First-principles data

Task: estimate the SCAN result for Al4Se5S (#8) (remark: doubtful: it includes the strain energy of another functional's geometry).
Answer: mixing energy relative to Al2S3 and Al2Se3 in the Imm2 structure 2.128 meV/atom